Simulation summary

SiMe3Cl adsorbed on fluorinated bixbyite Y2O3(111), with 9.3 F per nm², coverage 0.52 per nm², intact by r2SCAN+rVV10 (remark: one of several forms of this termination; at best metastable, as a reacted form is lower in r2SCAN+rVV10) → closest bonding distance of adsorbate Cl to surface Y 2.97 Å, largest Si-Cl bond length change upon adsorption 0.047 Å